Crystal	Space group	System	Theory	Remark	²⁹Si a_iso [MHz]	Anisotropic part b of the silicon-29 hyperfine interaction (where A∥ = a + 2b) [MHz]
diamond cubic silicon	#227	zinc–copper complex (Zn_Si–Cu_i), charge 0, spin 1/2, about Cs symmetry, nucleus: Si with 3 Si at 2.34 to 2.36 Å, 1 Cu at 2.53 Å and 1 Zn at 2.55 Å, with the most spin, mean of 2 alike	PBEsol on HSE06 geometries	the isotropic part lacks core polarization	-41.9	-14.3